1. Dy3CdO2(BH4)2Br4F [P3], (0001) surface, against: GaAs: band alignment (HSE06, as a correction to r2SCAN+rVV10) (remark: about 0.3 eV more on a face of like energy; 4f levels left out) HSE06 conduction band offset relative to GaAs for the most stable surface 0.19 eV, HSE06 limiting barrier height for carriers from GaAs 0.19 eV
2. Ge2SiO6 [Pnma], (100) surface, against: GaAs: band alignment (HSE06, as a correction to r2SCAN+rVV10) (remark: about 0.5 eV more on a face of like energy) HSE06 conduction band offset relative to GaAs for the most stable surface -0.53 eV, HSE06 limiting barrier height for carriers from GaAs -0.53 eV